Computed values

An In atom (bonded to 5 O at 2.10 to 2.18 Å) in amorphous InGaZnO4 of low density (4.75 g/cm³) (defect-free, quenched sample 6) was studied in LAK on r2SCAN geometries (remark: such values missed their lab check, which had only other elements; a learned potential made the glass), where its ¹¹⁵In C_Q equals 240 MHz.